{"compound": "the reactant complex of the gas-phase oxidative addition Rh(acac)(cod) + CH3OH → RhH(CH3O)(acac)(cod)", "system": "singlet; acac: acetylacetonate, cod: 1,5-cyclooctadiene", "method": "ωB97X-D3(BJ)", "entropy difference ΔS vs. free reactants (298 K, 1 bar) [J/(mol K)]": -146.2, "total Hirshfeld charge of the reactant 1 fragment [e]": 0.07}
{"compound": "the reactant complex of the gas-phase insertion IrCl(CO)3 + SiF2 → Ir(SiClF2)(CO)3", "system": "singlet", "method": "ωB97X-D3(BJ)", "entropy difference ΔS vs. free reactants (298 K, 1 bar) [J/(mol K)]": -168.9, "length of the additional C-Si bond between the two reactants [Å]": 2.92, "Mayer bond order (MBO) of the additional C–Si bond linking the reactants": 0.12, "total Hirshfeld charge of the reactant 1 fragment [e]": -0.06}
{"compound": "encounter complex of IrF6 and (CH3)2NNH2 in the gas-phase protolysis yielding Ir(CH3N(CH3)NH)F5 and HF", "system": "S = 3/2", "method": "ωB97X-D3(BJ)", "entropy difference ΔS vs. free reactants (298 K, 1 bar) [J/(mol K)]": -124.2, "total Hirshfeld charge of the reactant 1 fragment [e]": -0.71, "net spin population on the first reactant fragment": 2.02}
{"compound": "intermediate in the gas-phase exchange of ligands between Ta(CH3)F4 and Al(CH3)3 to give Ta(CH3)2F3 and Al(CH3)2F", "system": "singlet, with both the reactant and the product bonds", "method": "ωB97X-D3(BJ)", "entropy difference ΔS vs. free reactants (298 K, 1 bar) [J/(mol K)]": -181.2, "total Hirshfeld charge of the reactant 1 fragment [e]": -0.05}
{"compound": "reactant complex of the gas-phase ligand exchange Ru(MeCp)2 + AlCl3 → Ru(MeCp)Cl + Al(MeCp)Cl2", "system": "multiplicity = 1", "method": "ωB97X-D3(BJ)", "entropy difference ΔS vs. free reactants (298 K, 1 bar) [J/(mol K)]": -163.1, "total Hirshfeld charge of the reactant 1 fragment [e]": 0.32}
{"compound": "gas-phase Pt(CH2CHCH2)2···AlH3 adduct formed prior to ligand exchange to PtH(CH2CHCH2) and AlH2(CH2CHCH2)", "system": "multiplicity = 1", "method": "ωB97X-D3(BJ)", "entropy difference ΔS vs. free reactants (298 K, 1 bar) [J/(mol K)]": -147.5, "length of the additional Pt-Al bond between the two reactants [Å]": 2.65, "Mayer bond order (MBO) of the additional Pt–Al bond linking the reactants": 0.39, "total Hirshfeld charge of the reactant 1 fragment [e]": 0.37}
{"compound": "the reactant complex of the gas-phase protolysis WO(OH)2Cl2 + H2O → WO(OH)3Cl + HCl", "system": "singlet", "method": "ωB97X-D3(BJ)", "entropy difference ΔS vs. free reactants (298 K, 1 bar) [J/(mol K)]": -136.2, "total Hirshfeld charge of the reactant 1 fragment [e]": -0.18}
{"compound": "the product complex of the gas-phase abstraction Ir(EtCp)(CO)2 + O → Ir(cyclo[C(CHCH3)CHCHCHCH])(CO)2 + OH", "system": "triplet", "method": "ωB97X-D3(BJ)", "entropy difference ΔS vs. free reactants (298 K, 1 bar) [J/(mol K)]": -103.5, "length of the additional Ir-O bond between the two reactants [Å]": 2.26, "Mayer bond order (MBO) of the additional Ir–O bond linking the reactants": 0.56, "total Hirshfeld charge of the reactant 1 fragment [e]": 0.43, "net spin population on the first reactant fragment": 1.68}
{"compound": "product complex of the vapor-phase ligand redistribution Ti(CH3)3F + Al(CH3)3 → Ti(CH3)4 + Al(CH3)2F", "system": "multiplicity = 1", "method": "ωB97X-D3(BJ)", "entropy difference ΔS vs. free reactants (298 K, 1 bar) [J/(mol K)]": -190.1, "total Hirshfeld charge of the reactant 1 fragment [e]": 0.05}
{"compound": "reactant complex of the protolysis reaction SnCl2 + CH3C(O)OH → Sn(CH3C(O)O)Cl + HCl in the gas phase", "system": "multiplicity = 1", "method": "ωB97X-D3(BJ)", "entropy difference ΔS vs. free reactants (298 K, 1 bar) [J/(mol K)]": -162.2, "total Hirshfeld charge of the reactant 1 fragment [e]": -0.16}
{"compound": "intermediate of the gas-phase protolysis Pt(CH3)2CpCl + HCl → Pt(CH3)CpCl2 + CH4", "system": "singlet state, with the old Pt-C and the new H-C as its only reacting bonds", "method": "ωB97X-D3(BJ)", "entropy difference ΔS vs. free reactants (298 K, 1 bar) [J/(mol K)]": -129.0, "length of the additional Pt-H bond between the two reactants [Å]": 1.92, "Mayer bond order (MBO) of the additional Pt–H bond linking the reactants": 0.19, "total Hirshfeld charge of the reactant 1 fragment [e]": 0.59}
{"compound": "the reactant complex of the gas-phase oxidative addition Ir(Me-amd)(CO)2 + N2H4 → Ir(Me-amd)(NH2)2(CO)2", "system": "singlet; Me-amd: N,N'-dimethylacetamidinate", "method": "ωB97X-D3(BJ)", "entropy difference ΔS vs. free reactants (298 K, 1 bar) [J/(mol K)]": -144.7, "total Hirshfeld charge of the reactant 1 fragment [e]": 0.00}